VP2O6 (C2/c) | r²SCAN+U | ΔH_f: -2.44 eV/atom